Calculated properties

Crystal, Space group, Functional, Result
GdGaO2, P2_1/m, r²SCAN, density 6.67 g cm⁻³; energy above the convex hull of competing phases 243 meV atom⁻¹; cohesion energy 5.68 eV/atom; DOS at the Fermi level 0.05 per eV per atom
NbGa3B2, P-1, r²SCAN, density 6.22 g cm⁻³; energy above the convex hull of competing phases 70 meV atom⁻¹; cohesion energy 4.86 eV/atom; DOS at the Fermi level 0.24 per eV per atom
K2Ba2SCl4, Cm, r²SCAN, density 3.07 g cm⁻³; energy above the convex hull of competing phases 24 meV atom⁻¹; cohesion energy 4.04 eV/atom
Mg2(SO4)S, P2/c, r2SCAN+rVV10, density 2.69 g cm⁻³; energy above the convex hull of competing phases 88 meV atom⁻¹; cohesion energy 4.66 eV/atom
ZnGaSnSb3, C222, r2SCAN+rVV10, density 5.68 g cm⁻³; energy above the convex hull of competing phases 5 meV atom⁻¹; cohesion energy 2.88 eV/atom
Mn5Fe2S8, P2, r²SCAN, density 3.34 g cm⁻³; energy above the convex hull of competing phases 29 meV atom⁻¹; cohesion energy 4.18 eV/atom
zinc zirconate, Pca2_1, r²SCAN, density 5.90 g cm⁻³; energy above the convex hull of competing phases 26 meV atom⁻¹; cohesion energy 6.01 eV/atom
LaNi, P6_3/mmc, r²SCAN, density 7.13 g cm⁻³; cohesion energy 4.53 eV/atom; DOS at the Fermi level 0.846 per eV per atom